First-principles data

Calculations on tetragonal Rh₂PdZn₃ intermetallic [P4/mmm, tetragonal] with DFT-HSE06 yield a formation energy of -0.63 eV/atom.
With MACE-MPA-0 (machine-learned potential), we obtain for tetragonal AlHf₂Ti intermetallic [P4/mmm, tetragonal] a formation energy of -0.16 eV/atom.
Calculations on Cd3GeN [Pm-3m] with N12 yield a formation energy of 0.58 eV/atom.
With rSCAN, we obtain for cubic molybdenum dinitride [Fd3̄m, cubic] a formation energy of -0.15 eV/atom.
Calculations on orthorhombic yttrium zinc antimonide Y₂ZnSb [Amm2, orthorhombic] with DFT-HSE06 (remark: doubtful: it includes the strain energy of another functional's geometry) yield a formation energy of -0.87 eV/atom.
With DFT-PBEsol, we obtain for tetragonal TaTiZnGa intermetallic [I4̄m2, tetragonal] a formation energy of -0.26 eV/atom.
With DFT-r2SCAN, we obtain for Hf8In [I4/mmm] a formation energy of -0.06 eV/atom.
With DFT-HSE06, we obtain for rhombohedral HgZn₆S₆Se [R3m, rhombohedral] a formation energy of -0.84 eV/atom.
With GAM, we obtain for trigonal TlCaO₆I [P312, trigonal] a formation energy of -0.92 eV/atom.
Calculations on monoclinic Zr₂Co₂NiPd intermetallic [C2/m, monoclinic] with DFT-PBEsol yield a formation energy of -0.40 eV/atom.
Calculations on Ga3In2As4Sb [Imm2] with PET-MAD-S 1.6 (machine-learned potential) yield a formation energy of -0.35 eV/atom.
Calculations on Hf2VS3Se3 [P3m1] with r²SCAN+rVV10 yield a formation energy of -1.38 eV/atom.
Calculations on orthorhombic V₂FeNi₉ intermetallic [Immm, orthorhombic] with DFT-r2SCAN yield a formation energy of -0.16 eV/atom.
Calculations on hexagonal MoNi₅ intermetallic [P6̄2m, hexagonal] with vdW-DF-cx yield a formation energy of -0.06 eV/atom.
Calculations on trigonal rubidium lithium hafnium fluoride RbLiHfF₆ [P312, trigonal] with PET-MAD-S 1.6 (machine-learned potential) yield a formation energy of -3.70 eV/atom.
With DFT-r2SCAN, we obtain for CsSrGaCl6 [P312] a formation energy of -2.02 eV/atom.